gaseous V(NtBu)H3, name: (tert-butylimido)trihydridovanadium
functional: binary-encounter-Bethe (BEB) theory on Hartree-Fock orbitals with an ωB97M-V threshold
remark: not checked against measurements; its ionization threshold is unsure
total electron ionization cross section at 70 eV: 16.9 Å²
total electron ionization cross section at 100 eV: 16.6 Å²
total electron ionization cross section at 200 eV: 13.3 Å²
total electron ionization cross section at 500 eV: 7.91 Å²
total electron ionization cross section at 1000 eV: 4.82 Å²

(101) surface of α-cristobalite SiO2 with 4.9 Q³ silanols per nm², reaction O-H* + GaCl3 → O-GaCl2* + HCl (first ligand exchange), 1.63 nm² supercell
functional: r²SCAN+rVV10
remark: charges from the smooth valence density
Bader charge on the reacting H atom in the transition state: 0.53 e
Bader charge on the reacting Ga atom in the transition state: 1.77 e
Bader charge on the reacting Cl atom in the transition state: -0.57 e

fluorinated TiO2 anatase (101), 5.2 terminal and 5.2 bridging F atoms per nm², etch step *TiF + HCl(g) → *TiF-Cl + H (on 1 O), where Cl is shared with Ti (HCl splitting its H-Cl bond), at a site with one Ti that starts bonded to O at 1.86, O at 1.93, O at 1.93, O at 1.96, O at 2.00 and F at 1.98 Å, 1.16 nm² cell
functional: r²SCAN+rVV10
change in outward dipole moment per cell from the initial surface to the adsorbed products: 0.05 e Å

O adatom on Ru(0001) with 1.9 MeCp per nm² preadsorbed, surface cell area 1.59 nm²
functional: optB88-vdW//rev-vdW-DF2
remark: the same calculation in rev-vdW-DF2 missed its lab check on clean surfaces
reaction energy of formation from gaseous H2O and gaseous H2: -0.67 eV